DFT results

Compound	Space group	Functional	Shear modulus [GPa]	Young's modulus [GPa]
orthorhombic UO2Cl2	No. 62	r2SCAN	17	43